Calculated properties

BaS(100) grown on Si(110), fit 4; r2SCAN+rVV10; work of separation 0.566 J/m2; shortest nearest-neighbor distance across the interface 2.28 Å; potential step due to the interface dipole -2.86 eV